Simulation summary

We ran LDA+U on thallium manganese fluoride (Pm-3m) ([001] axis strained by +2%, remaining dimensions unchanged) (remark: doubtful) and found that its hole eff. mass (directional harmonic avg.) is 3.287 m_e. We ran r2SCAN+D3(BJ) on C2N4O4S3 (C2/c) (at 1.5 GPa) and found that its hole eff. mass (directional harmonic avg.) is 2.384 m_e. We ran rSCAN on Nb2O5 (C2/m) (+1.12% shear strain between [100] and [010]) and found that its hole eff. mass (directional harmonic avg.) is 1.224 m_e. We ran r2SCAN+D3(BJ) on RbAs4N3O6 (P6/mmm) and found that its hole eff. mass (directional harmonic avg.) is 2.080 m_e and its median photon energy of the optical transitions is 7.782 eV. When gold(III) chloride (P2_1/c) ((001) biaxial strain, ε = +1%) is calculated with DFT (LDA) (remark: doubtful), the hole eff. mass (directional harmonic avg.) is 2.991 m_e. We ran AM05 on the beryllium cadmium sulfide BeCd3S4 (I-42m) (under uniaxial strain of +1% in the [110] direction) and found that its hole eff. mass (directional harmonic avg.) is 0.399 m_e. When ScAuP2Se6 (P-31c) is calculated with rev-vdW-DF2, the hole eff. mass (directional harmonic avg.) is 0.890 m_e. We ran DFT (r2SCAN) on the lead magnesium zinc selenide Pb2MgZnSe4 (Pm) and found that its hole eff. mass (directional harmonic avg.) is 0.656 m_e. When MgLiCuGeSTe3 (P1) is calculated with DFT (PBEsol), the hole eff. mass (directional harmonic avg.) is 0.420 m_e and the median photon energy of the optical transitions is 3.464 eV. We ran r2SCAN+D3(BJ) on CFN (Pmmn) (remark: doubtful) and found that its hole eff. mass (directional harmonic avg.) is 2.459 m_e. We ran DFT (PBEsol) on the aluminum gallium oxide AlGaO3 (C2/c) ((001) biaxial strain, ε = +0.8%) and found that its hole eff. mass (directional harmonic avg.) is 2.028 m_e, its energy relative to the unstrained structure is 1.102 meV per atom and its half-trace of the in-plane stress tensor (compression negative) is 2.547 GPa. We ran LDA (VWN) on the Ti-Pd-Pb compound TiPdPb (F-43m) and found that its hole eff. mass (directional harmonic avg.) is 0.853 m_e. We ran DFT (PBEsol) on Pb3Ge2O7 (R-3c) and found that its hole eff. mass (directional harmonic avg.) is 1.475 m_e, its Voigt–Reuss–Hill shear modulus is 10.64 GPa, its E_Hill is 27.67 GPa, its C11 is 23.97 GPa and its C12 is 9.76 GPa. We ran DFT (PBEsol) on the calcium zinc vanadium oxide CaZnV2O7 (C2) and found that its hole eff. mass (directional harmonic avg.) is 2.252 m_e, its Voigt–Reuss–Hill shear modulus is 26.09 GPa, its E_Hill is 71.30 GPa, its Poisson's ratio νH in the Hill approximation is 0.366 and its vL (polycrystal) is 5.790 km s⁻¹. We ran DFT (r2SCAN) on the Fe-Ga compound FeGa2 (Fddd) and found that its hole eff. mass (directional harmonic avg.) is 0.240 m_e. We ran hybrid DFT (HSE06) on the potassium thorium selenide K4ThSe4 (C2/m) (remark: doubtful) and found that its hole eff. mass (directional harmonic avg.) is 1.352 m_e. We ran DFT (r2SCAN) on Rb2LaBiS4 (P2/m) (at 1 GPa) and found that its hole eff. mass (directional harmonic avg.) is 0.701 m_e, its Voigt–Reuss–Hill shear modulus is 24.73 GPa, its E_Hill is 62.88 GPa, its Poisson's ratio νH in the Hill approximation is 0.271 and its vL (polycrystal) is 4.136 km s⁻¹. We ran DFT (r2SCAN) on the rubidium palladium oxide Rb2PdO2 (Immm) and found that its hole eff. mass (directional harmonic avg.) is 1.786 m_e, its Voigt–Reuss–Hill shear modulus is 26.01 GPa, its E_Hill is 68.22 GPa, its Poisson's ratio νH in the Hill approximation is 0.311 and its vL (polycrystal) is 4.075 km s⁻¹. When lithium tetraselenophosphate (Pmn2_1) ((010) biaxial strain, ε = -0.8%) is calculated with DFT (r2SCAN), the hole eff. mass (directional harmonic avg.) is 1.224 m_e, the energy relative to the unstrained structure is 0.388 meV per atom and the half-trace of the in-plane stress tensor (compression negative) is -0.334 GPa. When BaAg2SiO3Se (Cmm2) ((100) biaxial strain, ε = +2%) is calculated with hybrid DFT (HSE06) (remark: doubtful), the hole eff. mass (directional harmonic avg.) is 1.097 m_e. We ran rVV10 on C2Cl4N3P (Cmcm) (at 1.5 GPa) and found that its hole eff. mass (directional harmonic avg.) is 1.515 m_e. When the barium indium gallium oxide Ba2In3GaO8 (P3) is calculated with DFT (r2SCAN), the hole eff. mass (directional harmonic avg.) is 0.996 m_e. We ran r2SCAN+D4 on C4H12Si (Pnma) (P = 6 GPa) and found that its hole eff. mass (directional harmonic avg.) is 1.356 m_e. We ran DFT (r2SCAN) on the lithium actinium iron hydride LiAcFeH6 (P3m1) ([0001] axis strained by -1.5%, remaining dimensions unchanged) (remark: doubtful) and found that its hole eff. mass (directional harmonic avg.) is 7.184 m_e.